DFT results

Formula, Space group, System, Theory, Remark, Calculated direct band gap [eV]
BaMg2Si2O7, C2/c, +3% biaxial strain in the (001) plane, DSH, -, 8.599
RbSrSb, P63/mmc, on the lattice of KSrSb, DFT (PBEsol), -, 0.688
C27H22N2O, P-1, at 3 GPa, r2SCAN+D3(BJ), doubtful: the cell isn't fully relaxed, 2.107
Mg3STe2, Imm2, -, DFT (PBEsol), -, 2.000
H2TeAsF5, P21, -, GW (G0W0 from PBE), "doubtful: the cells may differ in a second way, such as a distortion that only some of them made, so their differences needn't come from the stated change", 6.134
Si2H4O2SSe, Pc, in the Ge2H4O2SSe lattice, rVV10, -, 3.004
C12H16Cl4N2O6Pt, P-1, under 4 GPa, DFT-LDA, -, 1.196
SrAg2GeS4, Pmn21, +1.5% equibiaxial strain in (100), DFT (PBEsol), -, 1.437